Computed values

Crystal & Symmetry & Case & Theory & Remark & Result \\
\hline
Hf$_{2}$SSe$_{2}$Te & P3m1 & point defect $\mathrm{S_{Te}}^{0}$, 24-atom supercell & PBE+D3(BJ) & - & DOS within ~0.4 eV of E$_{F}$ 0.394 states/eV per atom \\
VMoN$_{2}$ & P-3m1 & point defect $\mathrm{N_{i}}^{0}$, 36-atom supercell & DFT (PBEsol) & - & DOS within ~0.4 eV of E$_{F}$ 0.421 states/eV per atom \\
ζ′-Au$_{5}$Sn & - & point defect $\mathrm{Sb_{Sn}}$, 1-in-4 replacement & DFT (PBE) & doubtful & DOS within ~0.4 eV of E$_{F}$ 0.248 states/eV per atom \\
ZrV$_{2}$ & I4$_{1}$/amd & point defect $\mathrm{Hf_{Zr}}$, doped at 1 in 8, biaxially strained by -1.2% in the (001) plane & DFT (PBEsol) & - & DOS within ~0.4 eV of E$_{F}$ 1.760 states/eV per atom \\
ordered Hf$_{0.5}$Ti$_{0.5}$N & P2/m & point defect $\mathrm{v_{Ti}}^{0}$ (site 2 of 2), 24-atom supercell & r2SCAN+rVV10 & - & DOS within ~0.4 eV of E$_{F}$ 0.305 states/eV per atom \\
Li$_{2}$Fe$_{2}$PAs & P4mm & - & rSCAN & - & DOS within ~0.4 eV of E$_{F}$ 0.511 states/eV per atom \\
TaNbC & P2/m & Hf substituting for Ta (site 1 of 2), 1 in 8 & WC & - & DOS within ~0.4 eV of E$_{F}$ 0.422 states/eV per atom \\
ZrHf$_{2}$C$_{2}$N & C2 & - & DFT (r2SCAN) & - & DOS within ~0.4 eV of E$_{F}$ 0.182 states/eV per atom; mixing energy relative to ZrHf$_{2}$N$_{3}$ and ZrHf$_{2}$C$_{3}$ in the Immm structure -70.92 meV atom⁻¹ \\
ordered Si$_{0.5}$Ge$_{0.25}$Sn$_{0.25}$ & P3m1 & point defect $\mathrm{Bi_{Sn}}$ (next to 3 Ge and 1 Si), 12.5% Bi doping & DFT (r2SCAN) & - & DOS within ~0.4 eV of E$_{F}$ 0.125 states/eV per atom \\
delta-TiH$_{2}$ & - & point defect $\mathrm{Pb_{Ti}}$, 1-in-8 replacement & DFT-LDA & - & DOS within ~0.4 eV of E$_{F}$ 0.478 states/eV per atom \\
Hf5ZrN6 & P-62m & - & DFT (r2SCAN) & - & DOS within ~0.4 eV of E$_{F}$ 0.248 states/eV per atom \\
NbSe$_{2}$ & P6$_{3}$/mmc & - & PBE+D3(BJ) & - & DOS within ~0.4 eV of E$_{F}$ 0.593 states/eV per atom \\